Calculated properties

Calculations on CdZn<sub>2</sub>Te<sub>3</sub> (Cc, monoclinic) with r²SCAN+rVV10 yield a phonon contribution to the Helmholtz free energy (T = 50 K) of 21 meV atom⁻¹, a phonon contribution to the Helmholtz free energy (T = 100 K) of 14 meV atom⁻¹, a phonon contribution to the Helmholtz free energy (T = 200 K) of -14 meV atom⁻¹, a phonon contribution to the Helmholtz free energy (T = 298 K) of -53 meV atom⁻¹, a phonon contribution to the Helmholtz free energy (T = 600 K) of -217 meV atom⁻¹ and a phonon contribution to the Helmholtz free energy (T = 1000 K) of -495 meV atom⁻¹. Calculations on K<sub>2</sub>PtS<sub>2</sub> (Immm, orthorhombic) with r2SCAN yield a phonon contribution to the Helmholtz free energy (T = 50 K) of 31 meV atom⁻¹, a phonon contribution to the Helmholtz free energy (T = 100 K) of 26 meV atom⁻¹, a phonon contribution to the Helmholtz free energy (T = 200 K) of 6 meV atom⁻¹, a phonon contribution to the Helmholtz free energy (T = 298 K) of -26 meV atom⁻¹, a phonon contribution to the Helmholtz free energy (T = 600 K) of -164 meV atom⁻¹ and a phonon contribution to the Helmholtz free energy (T = 1000 K) of -407 meV atom⁻¹. With r2SCAN, we obtain for LuTiO<sub>3</sub>Cl (C2/m, monoclinic) a phonon contribution to the Helmholtz free energy (T = 50 K) of 60 meV atom⁻¹, a phonon contribution to the Helmholtz free energy (T = 100 K) of 58 meV atom⁻¹, a phonon contribution to the Helmholtz free energy (T = 200 K) of 47 meV atom⁻¹, a phonon contribution to the Helmholtz free energy (T = 298 K) of 28 meV atom⁻¹, a phonon contribution to the Helmholtz free energy (T = 600 K) of -67 meV atom⁻¹ and a phonon contribution to the Helmholtz free energy (T = 1000 K) of -249 meV atom⁻¹. With r2SCAN, we obtain for BaBe(PO<sub>4</sub>)F (Cc, monoclinic) a phonon contribution to the Helmholtz free energy (T = 50 K) of 89 meV atom⁻¹, a phonon contribution to the Helmholtz free energy (T = 100 K) of 87 meV atom⁻¹, a phonon contribution to the Helmholtz free energy (T = 200 K) of 77 meV atom⁻¹, a phonon contribution to the Helmholtz free energy (T = 298 K) of 62 meV atom⁻¹, a phonon contribution to the Helmholtz free energy (T = 600 K) of -18 meV atom⁻¹ and a phonon contribution to the Helmholtz free energy (T = 1000 K) of -175 meV atom⁻¹. With r²SCAN+rVV10, we obtain for Ba<sub>2</sub>ScInS<sub>5</sub> (Cmc2<sub>1</sub>, orthorhombic) a phonon contribution to the Helmholtz free energy (T = 50 K) of 33 meV atom⁻¹, a phonon contribution to the Helmholtz free energy (T = 100 K) of 29 meV atom⁻¹, a phonon contribution to the Helmholtz free energy (T = 200 K) of 9 meV atom⁻¹, a phonon contribution to the Helmholtz free energy (T = 298 K) of -20 meV atom⁻¹, a phonon contribution to the Helmholtz free energy (T = 600 K) of -154 meV atom⁻¹ and a phonon contribution to the Helmholtz free energy (T = 1000 K) of -390 meV atom⁻¹. With r²SCAN+rVV10, we obtain for TiP<sub>2</sub>O<sub>6</sub>F<sub>2</sub> (P-3, trigonal) a phonon contribution to the Helmholtz free energy (T = 50 K) of 93 meV atom⁻¹, a phonon contribution to the Helmholtz free energy (T = 100 K) of 91 meV atom⁻¹, a phonon contribution to the Helmholtz free energy (T = 200 K) of 84 meV atom⁻¹, a phonon contribution to the Helmholtz free energy (T = 298 K) of 70 meV atom⁻¹, a phonon contribution to the Helmholtz free energy (T = 600 K) of -4 meV atom⁻¹ and a phonon contribution to the Helmholtz free energy (T = 1000 K) of -152 meV atom⁻¹. Calculations on MgTiF<sub>6</sub> (R-3, rhombohedral) with r2SCAN yield a phonon contribution to the Helmholtz free energy (T = 50 K) of 59 meV atom⁻¹, a phonon contribution to the Helmholtz free energy (T = 100 K) of 57 meV atom⁻¹, a phonon contribution to the Helmholtz free energy (T = 200 K) of 46 meV atom⁻¹, a phonon contribution to the Helmholtz free energy (T = 298 K) of 28 meV atom⁻¹, a phonon contribution to the Helmholtz free energy (T = 600 K) of -67 meV atom⁻¹ and a phonon contribution to the Helmholtz free energy (T = 1000 K) of -249 meV atom⁻¹. With r2SCAN, we obtain for CrGe (P213) a phonon contribution to the Helmholtz free energy (T = 50 K) of 32 meV atom⁻¹, a phonon contribution to the Helmholtz free energy (T = 100 K) of 29 meV atom⁻¹, a phonon contribution to the Helmholtz free energy (T = 200 K) of 12 meV atom⁻¹, a phonon contribution to the Helmholtz free energy (T = 298 K) of -16 meV atom⁻¹, a phonon contribution to the Helmholtz free energy (T = 600 K) of -145 meV atom⁻¹ and a phonon contribution to the Helmholtz free energy (T = 1000 K) of -375 meV atom⁻¹. Calculations on Tb2O3 (Ia-3) with r2SCAN yield a phonon contribution to the Helmholtz free energy (T = 50 K) of 56 meV atom⁻¹, a phonon contribution to the Helmholtz free energy (T = 100 K) of 54 meV atom⁻¹, a phonon contribution to the Helmholtz free energy (T = 200 K) of 43 meV atom⁻¹, a phonon contribution to the Helmholtz free energy (T = 298 K) of 24 meV atom⁻¹, a phonon contribution to the Helmholtz free energy (T = 600 K) of -73 meV atom⁻¹ and a phonon contribution to the Helmholtz free energy (T = 1000 K) of -258 meV atom⁻¹. Calculations on AmI<sub>2</sub> (P2<sub>1</sub>/c, monoclinic) with r²SCAN+rVV10 yield a phonon contribution to the Helmholtz free energy (T = 50 K) of 10 meV atom⁻¹, a phonon contribution to the Helmholtz free energy (T = 100 K) of -1 meV atom⁻¹, a phonon contribution to the Helmholtz free energy (T = 200 K) of -40 meV atom⁻¹, a phonon contribution to the Helmholtz free energy (T = 298 K) of -91 meV atom⁻¹, a phonon contribution to the Helmholtz free energy (T = 600 K) of -292 meV atom⁻¹ and a phonon contribution to the Helmholtz free energy (T = 1000 K) of -619 meV atom⁻¹. Calculations on SrCaFe(PO<sub>4</sub>)<sub>2</sub> (P-1, triclinic) with r²SCAN+U yield a phonon contribution to the Helmholtz free energy (T = 50 K) of 82 meV atom⁻¹, a phonon contribution to the Helmholtz free energy (T = 100 K) of 81 meV atom⁻¹, a phonon contribution to the Helmholtz free energy (T = 200 K) of 72 meV atom⁻¹, a phonon contribution to the Helmholtz free energy (T = 298 K) of 56 meV atom⁻¹, a phonon contribution to the Helmholtz free energy (T = 600 K) of -26 meV atom⁻¹ and a phonon contribution to the Helmholtz free energy (T = 1000 K) of -186 meV atom⁻¹. With r2SCAN, we obtain for Pt<sub>2</sub>NiGe (Fmmm, orthorhombic) a phonon contribution to the Helmholtz free energy (T = 50 K) of 25 meV atom⁻¹, a phonon contribution to the Helmholtz free energy (T = 100 K) of 20 meV atom⁻¹, a phonon contribution to the Helmholtz free energy (T = 200 K) of -3 meV atom⁻¹, a phonon contribution to the Helmholtz free energy (T = 298 K) of -37 meV atom⁻¹, a phonon contribution to the Helmholtz free energy (T = 600 K) of -185 meV atom⁻¹ and a phonon contribution to the Helmholtz free energy (T = 1000 K) of -442 meV atom⁻¹.